DFT results

1. cubic NiSi2 (nickel disilicide) (space group Fm-3m), ε_[001] = +3%, uniaxial: GGA-PBEsol min. optical phonon freq. at Γ (imag. as negative) 299.9 cm-1
2. Ni3Sb (space group P63/mmc), +1.5% biaxial strain in the (0001) plane: r²SCAN min. optical phonon freq. at Γ (imag. as negative) 91.90 cm-1
3. tetragonal GaAl2Sb3 (gallium aluminum antimonide) (space group I-4m2): GGA-PBEsol min. optical phonon freq. at Γ (imag. as negative) 54.62 cm-1
4. tetragonal Ag2 Li1 P1 S4 (space group I-42m): PET-OMat-S (machine-learned potential) min. optical phonon freq. at Γ (imag. as negative) 43.67 cm-1
5. Cd2SeTe (space group R3m): PET-OMat-S+D3(BJ) (machine-learned potential) min. optical phonon freq. at Γ (imag. as negative) 24.43 cm-1
6. rhombohedral C1 Hf1 Nb1 Si1 (space group R3m): PET-MAD-S 1.6 (machine-learned potential) min. optical phonon freq. at Γ (imag. as negative) 144.7 cm-1
7. hexagonal TaVC2 (tantalum vanadium carbide) (space group P-6m2): MACE-MPA-0 (machine-learned potential) min. optical phonon freq. at Γ (imag. as negative) 160.3 cm-1
8. tetragonal As1 In3 P2 (space group I-4m2): PET-OMAD-S (machine-learned potential) min. optical phonon freq. at Γ (imag. as negative) 55.08 cm-1